Co4Cu(10-11) surface (R-3m, no. 166), 6.4 Å film / r²SCAN / specific surface energy 2.46 J/m²
MgRhCuSn(110) surface (F-43m, no. 216), 11.1 Å film / r²SCAN / calculated bandgap 0.00 eV
BaCoTaO5 (C2/c), (110) surface, 10.6 Å film / HSE / calculated bandgap 3.03 eV
Ca2SnS4 (Pbam, no. 55) / TPSSh / calculated bandgap 1.64 eV [experiment: Ca2SnS4 (orthorhombic): band gap 2.32 eV]
Pb2CdSeTe2 (P-3m1, no. 164), Te-site Bi, 1 in 8 / SevenNet-0 (machine-learned potential) / ΔE_sub 0.98 eV
SrMnNiGe2 (I-4m2) / HSE12s / calculated bandgap 0.00 eV
tolovkite (IrSbS) (P2_13, no. 198) / MS2 (remark: doubtful: it includes the strain energy of another functional's geometry) / formation energy -0.48 eV atom⁻¹
fluorite-type PtSn2 (Fm-3m, no. 225) / GGA-PBEsol (remark: doubtful) / N(E) within ~0.4 eV of EF 0.425 states/eV per atom
In2Ga2AlN5 (Cm, no. 8), N-site C (next to 2 Ga and 2 In), 1 in 25 / PET-OMat-S (machine-learned potential) / ΔE_sub 2.88 eV
Ni5Sn(100) surface (Cmmm, no. 65), 3.7 Å film / GGA-PBEsol / specific surface energy 2.06 J/m²
α-PbO2-type tin dioxide (Pbcn, no. 60), Sn-site B, 1 in 8 / GGA-PBEsol / total spin moment ms of the cell 1 μB / largest on-site spin moment 0.463 μB
RuRh7Pt4 (P-3m1, no. 164), Pt-site Al (site 1 of 2), 25% Al / WC / N(E) within ~0.4 eV of EF 1.233 states/eV per atom